Computed values

1. monoclinic InAuAs$_{2}$ [C2/m], (001) biaxial strain, ε = +0.8%: WC electronic DOS in a window of about ±0.2 eV centered on the Fermi energy 0.250 states/eV per atom, Fermi velocity averaged over the Fermi surface 8.782 10⁵ m/s
2. tetragonal Ti$_{4}$O$_{5}$ [I4/m], (001) biaxial strain, ε = +2%: HSE06 average volume per atom 10 Å³/atom
3. orthorhombic Ba$_{5}$SrTi$_{4}$O$_{14}$ [Amm2], +1% uniaxial strain parallel to [001]: CHGNet 0.3.0 (machine-learned potential) total energy per atom referenced to zero strain 0.421 meV atom⁻¹, tension-positive uniaxial stress 1.011 GPa
4. tetragonal HgCdSeTe [P$\bar{4}$m2]: r²SCAN formation energy from the elements -0.4 eV/atom
5. cubic perovskite LaCuO$_{3}$, at a pressure of 8 GPa: r²SCAN+SOC electronic DOS in a window of about ±0.2 eV centered on the Fermi energy 0.210 states/eV per atom
6. AgZn2GaS4 [Fmm2]: HSE06 theoretical band gap E$_{g}$ 2.7 eV
7. Sr3PtAl2InPb2 [Amm2]: r²SCAN average volume per atom 27 Å³/atom
8. Hg3Zn3Se5Te [P3m1]: PBEsol formation energy from the elements -0.4 eV/atom